First-principles data

Calculations on the (010) surface of Hf2ZrRhAu2Al3 (Amm2) (17.4 Å film) with GGA-PBEsol yield an E_surf of 2.1 J/m2.

With HSE, we obtain for monoclinic Ti₃NiPt₃Bi₄ (Cm, No. 8) a theoretical density of 11.29 g/cm3, an avg. NN distance rNN of 2.586 Å, an a of 8.842 Å, a unit-cell parameter b of 8.834 Å, a c-axis length of 7.517 Å and a conventional unit cell angle β of 125.6 deg.

With r2SCAN+D3(BJ)-ATM, we obtain for tetragonal VAgAl₂ (110) (P4/mmm, No. 123) (5.8 Å film) (remark: doubtful) a D(E) averaged from about 0.2 eV below to about 0.2 eV above EF of 0.518 states/eV per atom, a DOS spin polarization near EF of -15.86 % and a largest local spin magnetic moment μ_spin of 1.980 μ_B.

Calculations on tetragonal LaAg₃Al (100) (I4mm, No. 107) (4.3 Å film) with PET-OMAD-S (machine-learned potential) yield an E_surf of 1.0 J/m2.